First-principles data

DFT-r2SCAN gives alpha-tin (Fd-3m, no. 227) a shear modulus G of 25.7 GPa, a Young's modulus of 64.4 GPa, a Poisson's coefficient ν of 0.25, a D_calc of 5.57 g/cm³, a bulk modulus B of 42.9 GPa and a Ranganathan–Ostoja-Starzewski anisotropy index of 0.44. Experimentally, it has a density of 5770 kg/m³ (grey, 298 K) and a bulk modulus of 42.6 GPa (α (diamond cubic)). Experimentally, Sn (I41/amd) has a Young's modulus of 53.94 GPa (polycrystal, 298 K). Experimentally, Sn (tetragonal, I41/amd) has a Poisson's ratio of 0.33 (298 K). Experimentally, Sn (β, I41/amd) has a shear modulus of 18.4 GPa (293 K).

DFT-r2SCAN gives La3Ni2Si4 (C2/m, no. 12) an unscreened intraband plasma energy of 2.62 eV, a minimum unscreened ħω_p over polarizations of 1.85 eV, a first (lowest) plasmon energy of 14.03 eV, a solar absorptance of an opaque sample of 51 %, a T_vis of a 10 nm film of 33 % and a hyperbolic bandwidth of 0.00 eV.

r2SCAN+rVV10 predicts that CsCuScBr6 (P1) has a formation energy from the elements of -1.45 eV per atom.

DFT-r2SCAN gives La2ScIr4As3 (P-4m2) a volume-normalised absorption cross-section of a small spherical particle in water over 400–700 nm of 9.4 μm²/μm³ and a volume-normalised absorption cross-section of a small spherical particle in water over 700–1350 nm of 4.6 μm²/μm³.

DFT-r2SCAN predicts that SrAgZn2Sn (Imm2) has a plasma frequency of 5.25 eV, an rms band velocity at the Fermi level of 8.12 ×10⁵ m/s, an interconnect figure of merit ρλ of 15.5 ×10⁻¹⁶ Ω m², a minimum plasma frequency of 4.71 eV, a highest plasma frequency ω_p in any direction of 6.05 eV and a product of resistivity and electron mean free path along the most favourable axis of 13.3 ×10⁻¹⁶ Ω m².

DFT-r2SCAN predicts that Ca2PtAg (P21/m, no. 11) has an electric field gradient V_zz at Ag of -6.53 ×10²¹ V/m² and an EFG asymmetry (Ag) of 1.

DFT-r2SCAN gives Ra2AmOsO6 (Fm-3m) a plasma frequency of 0.31 eV, an rms band velocity at the Fermi level of 1.50 ×10⁵ m/s, an interconnect figure of merit ρλ of 858 ×10⁻¹⁶ Ω m² and a current spin polarisation P of 100 %.

DFT-r2SCAN gives HfCoZn11 (C2/m, no. 12) a saturation magnetisation μ_0M_s of 0.078 T and an electron spin polarisation at ε_F of -29 %.

DFT-r2SCAN predicts that Zr2Au (C2/m, no. 12) has a Fermi-level DOS including spin-orbit effects of 0.76 per eV per atom.

DFT-r2SCAN gives Na2Ti9O19 (C2/m, no. 12) a formation energy from the elements of -3.19 eV per atom.

DFT-r2SCAN gives CaPtInSn (C2/m, no. 12) a 3d-projected local density of states at the Fermi level per eV per calcium atom of 0.27, a 5d-projected local density of states at the Fermi level per eV per platinum atom of 0.15, a 5s-projected local density of states at the Fermi level per eV per indium atom of 0.038, a 5p-projected local density of states at the Fermi level per eV per indium atom of 0.24, a 5s-projected local density of states at the Fermi level per eV per tin atom of 0.043 and a 5p-projected local density of states at the Fermi level per eV per tin atom of 0.31.

DFT-r2SCAN predicts that Ti3Nb2Co2 (C2/m) has a mean atoms-in-molecules (AIM) charge on Ti of 1.04 e, a mean atoms-in-molecules (AIM) charge on Nb of 0.10 e and a mean atoms-in-molecules (AIM) charge on Co of -1.66 e.